{"compound": "bare β-Ga2O3(010)", "system": "N atom (bonded to 2 H and C, and to Ga of the surface; donating an H bond to O) of intact adsorbed aniline, coverage 0.73 per nm²", "method": "r2SCAN ΔSCF on r2SCAN+rVV10 geometries", "remark": "not checked against measurements; the surface is metastable, as it has a lower form", "core-level N 1s binding-energy shift (relative to N bonded to 2 H and C in gaseous aniline) [eV]": 0.88, "initial-state part of the N 1s shift (relative to N bonded to 2 H and C in gaseous aniline) [eV]": 2.42, "final-state (screening) part of the N 1s shift (relative to N bonded to 2 H and C in gaseous aniline) [eV]": -1.54}
{"compound": "the aqueous oxidation of the Si-Si bond of Si(OH)3-SiH(SiH3)2 (a cluster model of silicon) by H2O2", "system": "3 further explicit waters, etchant at 1 mol/L, multistep oxidation", "method": "ωB97M-V/SMD//B3LYP-D4", "remark": "this method missed its lab check", "gas-phase electronic part of the Gibbs energy barrier at 25 °C [kJ/mol]": -33.7, "continuum solvation part of the Gibbs energy barrier at 25 °C [kJ/mol]": 72.3, "zero-point part of the Gibbs energy barrier at 25 °C [kJ/mol]": 4.5, "thermal enthalpy part of the Gibbs energy barrier at 25 °C [kJ/mol]": -4.6, "entropic (-TΔS) part of the Gibbs energy barrier at 25 °C [kJ/mol]": 64.5}